Simulation summary

HSE06 predicts that interstitial Na in Al7BN8 (Cm) (an ordered alloy) (remark: this charge state isn't settled) has a distance from the Na atom to its nearest neighbour, B (charge -1) of 2.04 Å.